Calculated properties

crystal, space group, functional, result
cubic V4Al41, F-43m, DFT (r2SCAN), field gradient Vzz (V) -2.47 ×10²¹ V/m²; field gradient's asymmetry (V) 0.00; quadrupole coupling size (V) 3.10 MHz; highest NQR line (V) 0.664 MHz
Y2RhPtIn4, Amm2, DFT (r2SCAN), nearest neighbours (Rh–In) 2.74 Å; nearest neighbours (Pt–In) 2.76 Å; nearest neighbours (Y–Rh) 2.93 Å; nearest neighbours (Y–Pt) 2.98 Å
rhombohedral SrRu2O8, R-3, DFT (r2SCAN), elastic constant (C11) 53.3 GPa; elastic constant (C12) 11.3 GPa; elastic constant (C13) 2.8 GPa; elastic constant (C33) 79.2 GPa; elastic constant (C44) 5.7 GPa; elastic constant (C14) 3.1 GPa
tetragonal SrSnS2, P4/mmm, r2SCAN+rVV10, theoretical least direct gap 0.06 eV; theoretical band gap with spin-orbit coupling 0.00 eV
tetragonal TaNbPdAu, P4mm, DFT (r2SCAN), volume 17.0 Å³ per atom
cubic TiRuOsGe, F-43m, r2SCAN shifted to the HSE06 gap, direct absorption at 589 nm 11 per μm; efficiency of an ideal solar cell 0.5 μm thick by direct absorption 13.2 %
orthorhombic RbLiTiO3, Cmcm, r2SCAN shifted to the HSE06 gap, refractive index at long wavelengths 1.87; electronic permittivity 3.48; refractive index at 589 nm 1.90; birefringence at long wavelengths 0.092; birefringence at 589 nm 0.097; Abbe number 36
BaNi2SbAs, I4mm, DFT (r2SCAN), field gradient Vzz (As) 6.88 ×10²¹ V/m²; field gradient's asymmetry (As) 0.00; quadrupole coupling size (As) 51.7 MHz; highest NQR line (As) 25.9 MHz
FrIF4, I4/mcm, r2SCAN + SOC, valence spin splitting 0.00 meV; valence spin splitting coefficient α 0.00 eV Å; conduction spin splitting 0.00 meV; conduction spin splitting coefficient α 0.00 eV Å
MnSiS4, C2/m, r2SCAN+rVV10, electron mass within layers 0.58 m_e; electron density of states mass 1.7 m_e; effective density of conduction states at 300 K 5.5e+19 per cm³; distance to the next conduction band of its spin 0.25 eV; hole mass 0.55 m_e; hole mass within layers 0.39 m_e
hexagonal EuIn2As2, P63/mmc, r2SCAN+rVV10, bulk modulus 54 GPa
tetragonal Y2TiPt3Ge4, P-4m2, DFT (r2SCAN), "electrons per atom (filled shells, Ge 4s) 1.4; band centre from the Fermi level (filled shells, Ge 4s) -9.31 eV; electrons per atom (filled shells, Ge 4p) 3.0; band centre from the Fermi level (filled shells, Ge 4p) -3.80 eV"
orthorhombic Ac2RhSi3, Fmmm, DFT (r2SCAN), permittivity at 633 nm (ε1) 11; permittivity at 633 nm (ε2) 18
V3Cr2Au, P4/mmm, DFT (r2SCAN), mean spins with what they induce (Cr) 1.84 μB
hexagonal YNbN2, P63/mmc, hybrid DFT (HSE06), theoretical least direct gap 0.76 eV; theoretical band gap with spin-orbit coupling 0.35 eV; theoretical least direct gap with spin-orbit coupling 0.70 eV
CaYbI4, C2/m, r2SCAN+rVV10 shifted to the HSE06 gap, refractive index at long wavelengths 1.90; electronic permittivity 3.61; refractive index at 589 nm 1.96; birefringence at long wavelengths 0.056; birefringence at 589 nm 0.081; Abbe number 18